When TiCrPd4 in C2/m is calculated with PBEsol (remark: not the ground state), the longitudinal speed of sound in a polycrystal is 5.175 km/s, the transverse speed of sound in a polycrystal is 2.619 km/s and the elastic Debye temperature is 360.0 K. We ran PET-MAD-S 1.6 (machine-learned potential) on Ga2Sb4N3P3 in P3m1 and found that its volume is 20.6 Å³ per atom.